| Crystal | Symmetry | Case | Method | Remark | Substitution energy E_sub [eV] |
|---|---|---|---|---|---|
| ordered Sc₀.₅Al₀.₅N | R3̄m | substitutional S on the N site (S_N), 1 out of 14 | DFT (PBEsol) | - | 2.34 |
| LiPtF₆ | R3̄ | substitutional Ge on the Pt site (Ge_Pt), 1 out of 4 | SevenNet-l3i5 (machine-learned potential) | - | -4.76 |
| TaWS₂Se₂ | P6̄m2 | substitutional Br on the S site (Br_S), 1 out of 8 | PBE+D3(BJ) | - | 1.34 |
| Hg₃Zn₃S₄Se₂ | P3m1 | substitutional Br on the Se site (Br_Se) (next to 4 Hg), 1 out of 6 | DFT (PBEsol) | - | -0.03 |
| ordered In₀.₅Ga₀.₅AlO₃ | R3 | substitutional Si on the Ga site (Si_Ga), 1 out of 4 | DFT-LDA | doubtful: it includes the strain energy of another functional's geometry | -0.03 |
| GeBi₂Sb₂Te₇ | P3m1 | substitutional Hf on the Sb site (Hf_Sb) (site 1 of 2), 1 out of 6 | rVV10 | doubtful | -0.84 |
| WMoSe2S2 | P-6m2 | Cr substituting for W, 1 in 4 | DFT (PBE) | doubtful: it includes the strain energy of another functional's geometry | 0.87 |
| Zr₂CN | Pmmm | substitutional B on the N site (B_N), +3% biaxial strain in the (100) plane (cubic {110}), 1 in 8 substituted | DFT (PBEsol) | - | 2.64 |